formula	space group	case	functional	remark	isotropic component of the ⁹¹Zr hyperfine tensor [MHz]
ordered Hf0.5Zr0.5O2	No. 7	F on the O site next to La on the Hf site, polar orthorhombic phase, Hf and Zr in alternate (001) planes, charge +1, spin 1/2, on the O site with 1 Hf and 2 Zr at a mean 2.11 Å, about C1 symmetry, nucleus: Zr with 7 O at 2.02 to 2.29 Å, 4.02 Å from the atom with the most spin	r²SCAN on HSE06 geometries	a lower, rearranged state exists; the isotropic part is numerically unsure by about 3 MHz; the isotropic part lacks core polarization; in a test radical the isotropic part was over 25% off the all-electron value	-12.6
monoclinic ZrO2	P21/c	C on O's site next to Ge on Zr's site, charge +1, spin 1/2, on the O site with 4 Zr at a mean 2.21 Å, about C1 symmetry, nucleus: Zr with 7 O at 2.02 to 2.33 Å, 3.24 Å from the atom with the most spin	PBEsol on HSE06 geometries	this charge is never the stable one; the isotropic part is numerically unsure by about 3 MHz; the isotropic part lacks core polarization	-9.13
zircon (ZrSiO4)	-	F on the O site next to F on the O site, charge +1, spin 1/2, about C2 symmetry, nucleus: Zr with 6 O at 2.14 to 2.33 Å and 2 F at 2.32 Å, with the most spin	HSE06	hardly checked against measurements for such a metal; this charge is never the stable one; much of the isotropic part may be the PAW potential's error; the isotropic part is numerically unsure by about 3 MHz; the orbital term is left out, and may be large; the isotropic part lacks core polarization	168
baddeleyite-type hafnium oxide	-	Si on the Hf site next to Zr on the Hf site, charge -1, spin 1/2, about C1 symmetry, nucleus: Zr with 7 O at 2.09 to 2.22 Å, part of the defect, 3.33 Å from the atom with the most spin	PBEsol on HSE06 geometries	the isotropic part is numerically unsure by about 3 MHz; the isotropic part lacks core polarization	3.42